Simulation summary

(110)-oriented zinc-blende aluminum nitride surface, 9.3 Å film by MS2 -> E$_{vac}$ − E$_{VBM}$ 5.71 eV [lab value: AlN (P63mc): ionisation energy = 9.5 eV (air-exposed epitaxial film, unchanged after sputter and anneal, synchrotron ARUPS)]
InGaNAs in R3m, (11-20) surface, 5.6 Å film by PBE+D3 -> E$_{vac}$ − E$_{VBM}$ 4.62 eV
ScTaB$_4$ in #47, Zr$_\text{Sc}$, 1 in 4 by MACE-MPA-0 (machine-learned potential) -> substitution energy E$_{sub}$ -0.04 eV
ZnCdO$_2$ in #115 by PBE -> volume 14.6 A^3/atom